Computed values

At the LDA level, a SnGe(0001) slab (R$\bar{3}$m) (H-passivated thin film, t = 14.4 Å) shows a conduction band minimum below the vacuum level of 4.19 eV.